First-principles data

cubic diamond (carbon), F_C, q = +2, 1 unpaired spin by r²SCAN → shortest F–C interatomic distance 1.50 Å, spring constant for stretching between fluorine and the closest carbon atom 0.0 eV/Å², distance between F and its 2nd closest neighboring C atom 1.91 Å, bond-stretching force constant between fluorine and its 2nd closest carbon atom -0.8 eV/Å², fluorine–carbon separation for the 3rd to 4th closest neighbouring carbon atoms 1.95 Å, radial force constant per pair for the 3rd to 4th shortest F–C distances 1.0 eV/Å²